First-principles data

amorphous Ga-Zn oxide (Ga:Zn = 1:2), Ga atom (neighbours O at 1.79, 1.83 and 1.84 Å; nearest metal Ga at 2.88 Å; 1.75 Å from the defect) at an O vacancy (charge +1; the missing O was bonded to 2 Ga and 1 Zn; nearest metals Ga at 1.7 Å, Ga at 1.7 Å, Zn at 2.2 Å, Zn at 2.7 Å and Zn at 3.6 Å) by HSE06 on r2SCAN geometries (remark: a learned potential made the glass; this form is never the stable one in HSE06) => integrated s spin density within the atom's PAW sphere 0.022 electrons, p-orbital spin population in the atom's PAW sphere 0.063 electrons, l = 2 spin population in the atom's PAW augmentation sphere 0.017 electrons
InGaZnO4 (amorphous, low density, 4.75 g/cm³), In atom (neighbours O at 2.09, 2.11, 2.14, 2.14 and 2.29 Å; nearest metal Ga at 3.08 Å; 3.02 Å from the defect) at an O vacancy (charge +1; the missing O was bonded to 1 Ga and 2 Zn; nearest metals Ga at 1.8 Å, Zn at 2.6 Å, Zn at 2.8 Å, In at 3.0 Å and Ga at 3.7 Å) by r2SCAN meta-GGA (remark: a learned potential made the glass; this form is never the stable one in HSE06) => integrated s spin density within the atom's PAW sphere -0.001 electrons, p-orbital spin population in the atom's PAW sphere -0.002 electrons, l = 2 spin population in the atom's PAW augmentation sphere 0.001 electrons
a-InGaZnO (In:Ga:Zn = 2:1:2), Zn atom (neighbours O at 1.89, 1.90 and 1.97 Å; nearest metal Ga at 2.89 Å; 2.1 Å from the defect) at an O vacancy (charge +1; the missing O was bonded to 1 In, 1 Ga and 1 Zn; nearest metals Ga at 1.9 Å, Zn at 2.1 Å, Zn at 2.6 Å, In at 3.0 Å and Ga at 3.7 Å) by HSE06 on r2SCAN geometries (remark: a learned potential made the glass; this form is never the stable one in HSE06) => integrated s spin density within the atom's PAW sphere 0.026 electrons, p-orbital spin population in the atom's PAW sphere 0.043 electrons, l = 2 spin population in the atom's PAW augmentation sphere 0.012 electrons
a-InGaZnO (In:Ga:Zn = 3:2:1), In atom (neighbours O at 2.07, 2.13, 2.26 and 2.29 Å; nearest metal Zn at 2.93 Å; 1.61 Å from the defect) with the most spin in its sphere at an O vacancy (charge +1; the missing O was bonded to 3 In and 1 Ga; nearest metals In at 1.6 Å, Ga at 2.0 Å, In at 2.5 Å, In at 2.7 Å and Zn at 3.3 Å) by r2SCAN meta-GGA (remark: a learned potential made the glass; it may ionize in a larger cell; this form is never the stable one in HSE06) => integrated s spin density within the atom's PAW sphere 0.087 electrons, p-orbital spin population in the atom's PAW sphere 0.022 electrons, l = 2 spin population in the atom's PAW augmentation sphere 0.000 electrons
a-InGaZnO (In:Ga:Zn = 1:2:1), Ga atom (neighbours O at 1.89, 1.90 and 1.93 Å; nearest metal Ga at 2.88 Å; 1.68 Å from the defect) with the most spin in its sphere at an O vacancy (charge +1; the missing O was bonded to 2 Ga and 1 Zn; nearest metals Ga at 1.7 Å, Zn at 2.0 Å, Ga at 2.6 Å, Zn at 3.4 Å and Ga at 3.5 Å) by r2SCAN meta-GGA (remark: a learned potential made the glass; this form is never the stable one in HSE06) => integrated s spin density within the atom's PAW sphere 0.173 electrons, p-orbital spin population in the atom's PAW sphere 0.134 electrons, l = 2 spin population in the atom's PAW augmentation sphere 0.000 electrons
a-InGaZnO (In:Ga:Zn = 2:1:1), O atom (neighbours Zn at 1.98 Å (which has 5 O), In at 2.07 Å (6 O), In at 2.08 Å (4 O); 2.6 Å from the defect) at an O vacancy holding one H (charge 0; as H on metal; the missing O was bonded to 3 In and 1 Zn; nearest metals Ga at 1.7 Å, In at 1.8 Å, In at 2.3 Å, Zn at 2.9 Å and In at 3.6 Å) by r2SCAN meta-GGA (remark: a learned potential made the glass; this form is never the stable one in HSE06) => integrated s spin density within the atom's PAW sphere 0.006 electrons, p-orbital spin population in the atom's PAW sphere 0.061 electrons
a-InGaZnO (In:Ga:Zn = 1:1:2), H atom (neighbours Ga at 1.66 Å (which has 4 O), In at 2.17 Å (4 O); nearest O at 2.38 and 2.51 Å) at an O vacancy holding one H (charge 0; as H on metal; the missing O was bonded to 2 Ga and 1 Zn; nearest metals Ga at 1.9 Å, Zn at 2.5 Å, Ga at 2.7 Å, Zn at 3.1 Å and Zn at 3.2 Å) by HSE06 on r2SCAN geometries (remark: a learned potential made the glass; this form is never the stable one in HSE06) => integrated s spin density within the atom's PAW sphere 0.003 electrons
amorphous Ga-Zn-O with Ga:Zn = 1:5, H atom (neighbours Zn at 1.72 Å (which has 3 O); nearest O at 2.41 and 2.43 Å) with the most spin in its sphere at an O vacancy holding two H (charge +1; as two H on metals; the missing O was bonded to 2 Ga and 1 Zn; nearest metals Ga at 1.7 Å, Zn at 1.8 Å, Ga at 2.9 Å, Zn at 3.5 Å and Zn at 3.5 Å) by r2SCAN meta-GGA (remark: a learned potential made the glass; this form is never the stable one in HSE06) => integrated s spin density within the atom's PAW sphere 0.215 electrons
Ga2O3 in the amorphous phase, Ga atom (neighbours O at 1.89, 1.90, 1.94, 1.95 and 1.95 Å; nearest metal Ga at 2.89 Å; 4.93 Å from the defect) at an O vacancy (charge +1; the missing O was bonded to 3 Ga; nearest metals Ga at 1.8 Å, Ga at 1.9 Å, Ga at 2.2 Å, Ga at 3.4 Å and Ga at 3.5 Å) by r2SCAN meta-GGA (remark: a learned potential made the glass; this form is never the stable one in HSE06) => integrated s spin density within the atom's PAW sphere 0.003 electrons, p-orbital spin population in the atom's PAW sphere 0.003 electrons, l = 2 spin population in the atom's PAW augmentation sphere 0.001 electrons
amorphous In-Ga-O with In:Ga = 1:1, In atom (neighbours O at 2.12, 2.14, 2.22, 2.24, 2.31 and 2.44 Å; nearest metal In at 3.10 Å; 4.93 Å from the defect) at an O vacancy (charge +1; the missing O was bonded to 1 In and 2 Ga; nearest metals Ga at 1.7 Å, Ga at 1.7 Å, In at 2.6 Å, In at 3.6 Å and In at 3.9 Å) by r2SCAN meta-GGA (remark: a learned potential made the glass; this form is never the stable one in HSE06) => integrated s spin density within the atom's PAW sphere 0.005 electrons, p-orbital spin population in the atom's PAW sphere 0.002 electrons, l = 2 spin population in the atom's PAW augmentation sphere 0.001 electrons
amorphous In-Ga-O with In:Ga = 3:1, O atom (neighbours In at 2.06 Å (which has 4 O), In at 2.14 Å (5 O), In at 2.30 Å (6 O), In at 2.41 Å (6 O); 2.82 Å from the defect) at an O vacancy (charge +1; the missing O was bonded to 3 In; nearest metals In at 2.1 Å, In at 2.3 Å, In at 2.4 Å, In at 2.8 Å and Ga at 3.7 Å) by HSE06 on r2SCAN geometries (remark: a learned potential made the glass; it may ionize in a larger cell; this form is never the stable one in HSE06) => integrated s spin density within the atom's PAW sphere 0.009 electrons, p-orbital spin population in the atom's PAW sphere 0.058 electrons
a-InGaZnO (In:Ga:Zn = 1:3:6), O atom (neighbours Ga at 1.88 Å (which has 4 O), Ga at 1.91 Å (4 O), Zn at 1.97 Å (3 O); 5.93 Å from the defect) at an O vacancy holding one H (charge 0; as H on metal; the missing O was bonded to 2 Ga and 2 Zn; nearest metals Zn at 1.8 Å, Zn at 2.2 Å, Ga at 2.7 Å, Ga at 3.1 Å and Ga at 3.4 Å) by HSE06 on r2SCAN geometries (remark: a learned potential made the glass; this form is never the stable one in HSE06) => integrated s spin density within the atom's PAW sphere 0.011 electrons, p-orbital spin population in the atom's PAW sphere 0.051 electrons
a-InGaZnO (In:Ga:Zn = 5:1:6), O atom (neighbours Zn at 1.95 Å (which has 4 O), In at 2.10 Å (4 O), In at 2.14 Å (5 O); 2.85 Å from the defect) at an O vacancy (charge +1; the missing O was bonded to 3 In and 1 Zn; nearest metals Zn at 1.8 Å, In at 2.3 Å, In at 2.5 Å, In at 2.8 Å and In at 2.9 Å) by LAK on r2SCAN geometries (remark: a learned potential made the glass; it may ionize in a larger cell; this form is never the stable one in HSE06) => integrated s spin density within the atom's PAW sphere 0.007 electrons, p-orbital spin population in the atom's PAW sphere 0.063 electrons
amorphous In-Ga-Zn oxide (In:Ga:Zn = 1:1:4), Zn atom (neighbours O at 1.92, 1.95, 1.99 and 2.12 Å; nearest metal Ga at 2.87 Å; 2.28 Å from the defect) at an O vacancy holding one H (charge 0; as H on metal; the missing O was bonded to 4 Zn; nearest metals Zn at 1.5 Å, Zn at 2.3 Å, Zn at 2.9 Å, Zn at 3.1 Å and Zn at 3.2 Å) by r2SCAN meta-GGA (remark: a learned potential made the glass; it may ionize in a larger cell; this form is never the stable one in HSE06) => integrated s spin density within the atom's PAW sphere 0.003 electrons, p-orbital spin population in the atom's PAW sphere 0.004 electrons, l = 2 spin population in the atom's PAW augmentation sphere 0.007 electrons
amorphous In-Zn-O with In:Zn = 5:1, In atom (neighbours O at 2.11, 2.19, 2.19, 2.25, 2.30 and 2.44 Å; nearest metal In at 3.38 Å; 4.67 Å from the defect) at an O vacancy (charge +1; the missing O was bonded to 3 In; nearest metals In at 2.0 Å, In at 2.0 Å, In at 2.3 Å, Zn at 3.4 Å and Zn at 3.5 Å) by LAK on r2SCAN geometries (remark: a learned potential made the glass; it may ionize in a larger cell; this form is never the stable one in HSE06) => integrated s spin density within the atom's PAW sphere 0.003 electrons, p-orbital spin population in the atom's PAW sphere 0.001 electrons, l = 2 spin population in the atom's PAW augmentation sphere 0.000 electrons
In2O3 in the amorphous phase, In atom (neighbours O at 2.09, 2.14, 2.15 and 2.23 Å; nearest metal In at 3.17 Å; 1.87 Å from the defect) with the most spin in its sphere at an O vacancy (charge +1; the missing O was bonded to 3 In; nearest metals In at 1.9 Å, In at 2.0 Å, In at 2.9 Å, In at 3.6 Å and In at 3.7 Å) by HSE06 on r2SCAN geometries (remark: a learned potential made the glass; it may ionize in a larger cell; this form is never the stable one in HSE06) => integrated s spin density within the atom's PAW sphere 0.086 electrons, p-orbital spin population in the atom's PAW sphere 0.049 electrons, l = 2 spin population in the atom's PAW augmentation sphere 0.007 electrons
amorphous In-Zn-O with In:Zn = 1:3, O atom (neighbours Zn at 1.96 Å (which has 4 O), Zn at 1.97 Å (4 O), Zn at 2.02 Å (5 O), Zn at 2.07 Å (5 O); 2.79 Å from the defect) at interstitial H (charge 0; as H on metal; nearest metals Zn at 1.7 Å, Zn at 1.8 Å, Zn at 2.5 Å, Zn at 2.8 Å and Zn at 2.8 Å) by HSE06 on r2SCAN geometries (remark: a learned potential made the glass; the structure isn't a minimum in HSE06; this form is never the stable one in HSE06) => integrated s spin density within the atom's PAW sphere 0.002 electrons, p-orbital spin population in the atom's PAW sphere 0.068 electrons
amorphous Ga-Zn-O with Ga:Zn = 2:1, Zn atom (neighbours O at 1.93, 1.94, 1.96 and 1.99 Å; nearest metal Ga at 3.02 Å; 4.93 Å from the defect) at an O vacancy (charge +1; the missing O was bonded to 2 Ga and 2 Zn; nearest metals Ga at 2.2 Å, Ga at 2.3 Å, Zn at 2.4 Å, Zn at 2.6 Å and Ga at 3.5 Å) by LAK on r2SCAN geometries (remark: a learned potential made the glass; this form is never the stable one in HSE06) => integrated s spin density within the atom's PAW sphere 0.002 electrons, p-orbital spin population in the atom's PAW sphere 0.002 electrons, l = 2 spin population in the atom's PAW augmentation sphere 0.002 electrons
a-InGaZnO (In:Ga:Zn = 3:1:1), O atom (neighbours In at 2.11 Å (which has 6 O), In at 2.13 Å (4 O), In at 2.26 Å (5 O); 2.68 Å from the defect) at an O vacancy (charge +1; the missing O was bonded to 3 In; nearest metals In at 2.1 Å, In at 2.1 Å, In at 2.1 Å, Ga at 3.5 Å and In at 3.8 Å) by HSE06 on r2SCAN geometries (remark: a learned potential made the glass; this form is never the stable one in HSE06) => integrated s spin density within the atom's PAW sphere 0.009 electrons, p-orbital spin population in the atom's PAW sphere 0.068 electrons
amorphous In-Ga-Zn oxide (In:Ga:Zn = 3:1:2), Zn atom (neighbours O at 1.90, 1.97 and 1.99 Å; nearest metal Ga at 2.68 Å; 1.96 Å from the defect) at an O vacancy (charge +1; the missing O was bonded to 1 In, 1 Ga and 2 Zn; nearest metals Ga at 1.9 Å, Zn at 2.0 Å, Zn at 2.4 Å, In at 2.6 Å and In at 3.4 Å) by LAK on r2SCAN geometries (remark: a learned potential made the glass; this form is never the stable one in HSE06) => integrated s spin density within the atom's PAW sphere 0.041 electrons, p-orbital spin population in the atom's PAW sphere 0.054 electrons, l = 2 spin population in the atom's PAW augmentation sphere 0.012 electrons
a-InGaZnO (In:Ga:Zn = 1:4:1), Ga atom (neighbours O at 1.81, 1.83 and 1.88 Å; nearest metal Zn at 2.88 Å; 1.75 Å from the defect) with the most spin in its sphere at an O vacancy holding one H (charge 0; as H on metal; the missing O was bonded to 1 In, 1 Ga and 1 Zn; nearest metals Ga at 1.7 Å, In at 1.8 Å, Zn at 2.1 Å, Ga at 3.5 Å and Zn at 3.6 Å) by LAK on r2SCAN geometries (remark: a learned potential made the glass; it may ionize in a larger cell; this form is never the stable one in HSE06) => integrated s spin density within the atom's PAW sphere 0.063 electrons, p-orbital spin population in the atom's PAW sphere 0.078 electrons, l = 2 spin population in the atom's PAW augmentation sphere 0.009 electrons
amorphous In-Ga-O with In:Ga = 1:5, In atom (neighbours O at 2.10, 2.11, 2.17, 2.22, 2.24 and 2.39 Å; nearest metal Ga at 2.88 Å; 4.55 Å from the defect) at an O vacancy (charge +1; the missing O was bonded to 1 In and 2 Ga; nearest metals Ga at 2.1 Å, In at 2.1 Å, Ga at 2.6 Å, Ga at 2.9 Å and Ga at 3.4 Å) by r2SCAN meta-GGA (remark: a learned potential made the glass; it may ionize in a larger cell; this form is never the stable one in HSE06) => integrated s spin density within the atom's PAW sphere 0.006 electrons, p-orbital spin population in the atom's PAW sphere 0.000 electrons, l = 2 spin population in the atom's PAW augmentation sphere 0.000 electrons
amorphous In-Ga-O with In:Ga = 2:1, O atom (neighbours In at 2.10 Å (which has 5 O), In at 2.12 Å (3 O), In at 2.21 Å (5 O), In at 2.37 Å (5 O); 4.89 Å from the defect) at an O vacancy holding one H (charge 0; as H on metal; the missing O was bonded to 2 In and 1 Ga; nearest metals Ga at 1.9 Å, In at 2.2 Å, In at 2.3 Å, In at 3.4 Å and In at 3.5 Å) by r2SCAN meta-GGA (remark: a learned potential made the glass; this form is never the stable one in HSE06) => integrated s spin density within the atom's PAW sphere 0.008 electrons, p-orbital spin population in the atom's PAW sphere 0.073 electrons
amorphous In-Ga-Zn oxide (In:Ga:Zn = 4:2:3), In atom (neighbours O at 2.03, 2.08, 2.13, 2.18 and 2.30 Å; nearest metal Ga at 2.95 Å; 4.71 Å from the defect) at an O vacancy (charge +1; the missing O was bonded to 1 In, 1 Ga and 1 Zn; nearest metals Ga at 1.7 Å, In at 2.0 Å, Zn at 2.3 Å, In at 3.2 Å and Zn at 3.4 Å) by r2SCAN meta-GGA (remark: a learned potential made the glass; this form is never the stable one in HSE06) => integrated s spin density within the atom's PAW sphere 0.001 electrons, p-orbital spin population in the atom's PAW sphere 0.002 electrons, l = 2 spin population in the atom's PAW augmentation sphere 0.001 electrons